According to r2SCAN+rVV10, Rh(001) bonded to MoO2(−101) (tugarinovite type) has an interfacial distance of 1.32 Å.
According to r2SCAN+rVV10, Ti(0001) bonded to BN(110) (zinc blende structure) has an interfacial distance of 1.77 Å.
At the r2SCAN+rVV10 level, Pd(001) bonded to TiSi(001) (FeB type) shows an interfacial distance of 1.44 Å.
At the r2SCAN+rVV10 level, Pt3Sn(111) on ThO2(110) (fluorite structure) shows an interfacial distance of 2.57 Å.
According to r2SCAN+rVV10, In(101) on LaScO3(100) (orthorhombic perovskite structure) has an interfacial distance of 2.29 Å.
According to r2SCAN+rVV10, Pt(111) bonded to KTaO3(110) (cubic perovskite type) has an interfacial distance of 1.82 Å.
According to r2SCAN+rVV10, In(101) on HfO2(111) (baddeleyite structure) has an interfacial distance of 2.22 Å.
According to r2SCAN+rVV10, Ru(0001) bonded to CaTiO3(100) (orthorhombic perovskite type) has an interfacial distance of 1.64 Å.
At the r2SCAN+rVV10 level, Tl(0001) on CaWO4(112) (scheelite structure) shows an interfacial distance of 2.05 Å.
At the r2SCAN+rVV10 level, Au(111) bonded to ZnAl2O4(001) (spinel type) shows an interfacial distance of 2.56 Å.
At the r2SCAN+rVV10 level, Ni(111) bonded to Ca-terminated CaZrO3(010) (orthorhombic perovskite type) shows an interfacial distance of 2.33 Å.
At the r2SCAN+rVV10 level, Re(0001) on ZnTiO3(0001) (ilmenite structure) shows an interfacial distance of 2.11 Å.
At the r2SCAN+rVV10 level, Al3Sc(111) bonded to TiO2(001) (anatase structure) shows an interfacial distance of 1.63 Å.
At the r2SCAN+rVV10 level, W(110) bonded to PbF2(110) (fluorite type) shows an interfacial distance of 2.06 Å.
At the r2SCAN+rVV10 level, CuAu(101) bonded to Bi2O3(010) (bismite type) shows an interfacial distance of 2.08 Å.
At the r2SCAN+rVV10 level, Cu(001) bonded to YTaO4(−111) (M′-fergusonite type) shows an interfacial distance of 1.66 Å.
According to r2SCAN+rVV10, Rh(111) bonded to HfN(001) (rock salt type) has an interfacial distance of 2.35 Å.
According to r2SCAN+rVV10, Au(001) bonded to Bi2O3(010) (bismite type) has an interfacial distance of 2.34 Å.
According to r2SCAN+rVV10, Cu(001) bonded to YVO4(100) (zircon type) has an interfacial distance of 1.81 Å.
At the r2SCAN+rVV10 level, Pd(111) bonded to In2O3(01−12) (corundum structure) shows an interfacial distance of 2.02 Å.
According to r2SCAN+rVV10, Al3Sc(111) bonded to YF3(001) (β-YF3 type) has an interfacial distance of 2.16 Å.
According to r2SCAN+rVV10, Co(0001) bonded to Si-terminated RuSi(111) (caesium chloride type) has an interfacial distance of 1.74 Å.
At the r2SCAN+rVV10 level, Cr(110) bonded to AlN(10−10) (wurtzite type) shows an interfacial distance of 2.04 Å.
According to r2SCAN+rVV10, Tl(0001) bonded to Li-terminated LiAlO2(101) (γ-LiAlO2 type) has an interfacial distance of 1.98 Å.
At the r2SCAN+rVV10 level, Al(111) bonded to Pt2Si(112) (ThH2 type) shows an interfacial distance of 2.01 Å.
According to r2SCAN+rVV10, Co(0001) on Sr-ended SrHfO3(101) (orthorhombic perovskite structure) has an interfacial distance of 2.52 Å.
At the r2SCAN+rVV10 level, Pt(001) bonded to Ga2O3(0001) (corundum structure) shows an interfacial distance of 1.93 Å.
At the r2SCAN+rVV10 level, Hf(0001) on YF3(111) (β-YF3 structure) shows an interfacial distance of 1.42 Å.
At the r2SCAN+rVV10 level, Pd(001) on LaAlO3(11−20) (rhombohedral perovskite structure) shows an interfacial distance of 1.74 Å.
According to r2SCAN+rVV10, Zn(0001) bonded to LaScO3(010) (orthorhombic perovskite type) has an interfacial distance of 2.07 Å.
At the r2SCAN+rVV10 level, CuAu(101) on CdF2(111) (fluorite structure) shows an interfacial distance of 1.99 Å.
According to r2SCAN+rVV10, In(101) bonded to LaPO4(010) (monazite type) has an interfacial distance of 2.40 Å.